First-principles data

Within DFT (LDA), the (11-20) surface of Co3Si2 in P-6m2 (3.8 Å film) is found to have a net moment of 0.27 μB/atom.